Calculated properties

At the r2SCAN+rVV10 level, C24H32Cl2N8O2Pt (P-1) shows a cohesive energy with spin-orbit coupling of 4.61 eV/atom.